Computed values

- tetragonal ZrO(SO4) (space group I-4m2, no. 119): r²SCAN net magnetic moment μ 0.00 μ_B/atom
- Ba4AlSi3 (space group C2/m): r²SCAN net magnetic moment μ 0.00 μ_B/atom
- TlSbS2 (space group C2/c): r²SCAN net magnetic moment μ 0.00 μ_B/atom
- trigonal NaZnNbO4 (space group P3, no. 143): r²SCAN net magnetic moment μ 0.00 μ_B/atom
- orthorhombic CsAgCl2: r²SCAN net magnetic moment μ 0.00 μ_B/atom
- tetragonal NaInH4 (space group I41/a, no. 88): r²SCAN net magnetic moment μ 0.00 μ_B/atom
- rhombohedral Li5(O2)F3 (space group R3m, no. 160): r²SCAN net magnetic moment μ 0.00 μ_B/atom
- orthorhombic Li7AuN2 (space group Cmmm, no. 65): r2SCAN+rVV10 net magnetic moment μ 0.00 μ_B/atom
- NaIrSeS (space group P3m1): r²SCAN net magnetic moment μ 0.00 μ_B/atom
- tetragonal Zr4PdZn (space group I422, no. 97): r²SCAN net magnetic moment μ 0.00 μ_B/atom
- orthorhombic Ba2Ag2O (space group Ibam, no. 72): HSE06 net magnetic moment μ 0.00 μ_B/atom
- rhombohedral SrCu2Si (space group R-3m, no. 166): r²SCAN net magnetic moment μ 0.00 μ_B/atom